zirconium nitride (Fm-3m), point defect H_i, most stable site, H next to 4 Zr and 4 N, H taken from H2 gas; PBEsol on rescaled r2SCAN geometries (remark: not checked against measurements); dissolution energy neglecting zero-point vibrations 1.34 eV; solution energy including r2SCAN zero-point energy 1.47 eV
monoclinic zirconium dioxide (P21/c), C_O-C_O associate, charge +4, at a 3-fold site of O, C1 symmetry; HSE06 at r2SCAN's lattice; C–C bond length at the defect 1.338 Å
pair of neutral Rb and Hf atoms in vacuum, lowest electronic state found, positive if the Hf end is positive; scalar-relativistic r2SCAN; dipole moment μ at an interatomic distance of 2.4 Å -6.02 D; dipole moment μ at an interatomic distance of 2.6 Å -6.58 D; dipole moment μ at an interatomic distance of 2.8 Å -6.94 D; dipole moment μ at an interatomic distance of 3 Å -7.29 D
CH3-terminated amorphous SiO2 (4.1 Si-CH3 nm⁻²), C atom (bonded to 3 H and N; one of 2 alike) of intact adsorbed 1,3-dimethylimidazol-2-ylidene, coverage 0.69 per nm²; PBEsol ΔSCF on r2SCAN+rVV10 geometries (remark: not checked against measurements; one small patch, and a learned potential made the glass); core-level C 1s binding-energy shift (relative to C bonded to 3 H and N in gaseous IMe) -0.55 eV
ZnMe2 adsorbed on Si(100)-(2×1), with one H on each dimer atom, coverage 0.85 per nm², intact; r2SCAN+rVV10 (remark: at best metastable, as a reacted form is lower in r2SCAN+rVV10); surface deformation energy 0.01 eV; adsorbate contribution to the deformation energy 0.00 eV; interaction term of the adsorption energy, with adsorbate and surface in their deformed geometries -0.40 eV; change in nonlocal dispersion energy on adsorption -0.26 eV
W(110)/m-HfO2(010)/W(110) (+5.6 O/nm²), added O atom (bonded to 5 W at 1.96 to 2.32 Å; 3.5 Å into the electrode from the electrode's outer plane) at interstitial O (3.5 Å into the electrode from the electrode's outer plane) in a stack; LAK ΔSCF on r2SCAN geometries (remark: atoms' shifts narrowly missed their lab check; one small model of the interface; the shift's zero is unsure by a few tenths of an eV; includes this model's interface dipole); O 1s core-level shift relative to the mean binding energy 3 to 5.5 Å from the metal in defect-free monoclinic HfO2(010) 1.00 eV
amorphous oxide with a metal composition of In:Ga:Zn = 4:2:3, O atom (bonded to 2 In and 2 Zn; 2.88 Å from the defect) at an O vacancy (charge 0; the missing O was bonded to 3 In and 1 Zn; nearest metals In at 1.9 Å, In at 2.2 Å, Zn at 2.3 Å, In at 2.3 Å and Zn at 3.2 Å); HSE06 on r2SCAN geometries (remark: such values missed their lab check; a learned potential made the glass; it may ionize in a larger cell); nuclear quadrupole coupling constant C_Q of ¹⁷O 2.45 MHz
gas-phase dissociative ionization e⁻ + SiCl(NMe2) → Si(NMe2)⁺ + Cl + 2 e⁻; B2GP-PLYP-D3(BJ)//ωB97X-D3(BJ) (remark: not checked against measurements); minimum energy thermochemically required for the reaction at 0 K 10.80 eV
[Mn(HO2)(OH)(H2O)4] in aqueous solution, octahedral, sextet, ligand bound by 1 O, protonated at O; ligand, in any protonation state: peroxide; ωB97M-V/SMD//B3LYP-D4 with no outer waters; HOMO energy -8.076 eV; lowest unoccupied MO energy (orbital may be spatially diffuse) 0.591 eV; continuum solvation energy -166.8 kJ mol⁻¹; electric dipole moment (μ) 5.13 D
a-In-Zn-O (cation ratio In:Zn = 1:1), In atom (bonded to 5 O; 3.69 Å from the defect) at interstitial H (charge -1; as H on metal; nearest metals Zn at 1.7 Å, In at 1.8 Å, Zn at 2.7 Å, Zn at 2.8 Å and Zn at 2.8 Å); r2SCAN meta-GGA (remark: such values missed their lab check, which had only other elements; a learned potential made the glass; usually not the lowest form at this charge; the sign means little, as η is near 1); ¹¹⁵In nuclear quadrupole coupling constant (C_Q) 255 MHz; quadrupolar asymmetry parameter ηQ 0.97
clean GaSb(110), reaction Be (adatom) + Ga (top layer) → Be (top layer) + Ga (adatom) (an adatom's exchange into the top layer), 1.58 nm² cell; rev-vdW-DF2//r2SCAN+rVV10 (remark: not checked against measurements); reaction energy, E(products) − E(reactants) -0.74 eV
4H-SiC/SiO2 heterostructure formed on the polar faces (model no. 3), C atom (bonded to 4 Si at 1.90 to 1.96 Å; 1.9 Å from the defect's centre; 1.2 Å into the 4H-SiC from the interface at the Si face (0001) of 4H-SiC) at a Si dangling bond (backed by three C) (charge 0; spin moment 1 μB; 0.7 Å into the 4H-SiC from the interface at the Si face (0001) of 4H-SiC) in a stack; HSE06 ΔSCF (remark: atoms' shifts narrowly missed their lab check; one small model of the interface; the mean of any spin-split line); ΔEB(C 1s) relative to the same atom in the defect-free system 0.03 eV